Computed values

1. amorphous InGaZnO4, Zn atom (neighbours O at 1.92, 1.94 and 1.99 Å; nearest metal Ga at 2.90 Å; 4.47 Å from the defect) with the most spin in its sphere at an O vacancy holding one H (charge 0; as H on metal; the missing O was bonded to 3 In and 1 Ga; nearest metals Ga at 1.7 Å, In at 2.0 Å, In at 2.3 Å, In at 2.5 Å and Ga at 3.4 Å): r²SCAN (remark: a learned potential made the glass; this form is never the stable one in HSE06) net s spin on the atom (in its PAW sphere) 0.076 electrons, net p spin on the atom (in its PAW sphere) 0.062 electrons, net d spin on the atom (in its PAW sphere) -0.002 electrons
2. amorphous Ga-Zn-O with Ga:Zn = 1:1, Zn atom (neighbours O at 1.91, 1.91 and 2.00 Å; nearest metal Zn at 2.80 Å; 4.52 Å from the defect) at an O vacancy (charge +1; the missing O was bonded to 2 Ga and 1 Zn; nearest metals Ga at 1.9 Å, Zn at 1.9 Å, Ga at 2.5 Å, Zn at 3.0 Å and Ga at 3.4 Å): LAK on r2SCAN geometries (remark: a learned potential made the glass; this form is never the stable one in HSE06) net s spin on the atom (in its PAW sphere) 0.001 electrons, net p spin on the atom (in its PAW sphere) 0.001 electrons, net d spin on the atom (in its PAW sphere) 0.001 electrons